Computed values

Task: estimate the GW (G0W0@HSE06) result for ordered In0.5Ga0.5BAs2 (P1) ((001) in-plane biaxial strain of +0.75%).
Answer: calculated energy gap 0.76 eV

Q: What does r2SCAN give for CuZnAlSe3 (Cm)?
A: The formation energy per atom is -0.78 eV atom⁻¹.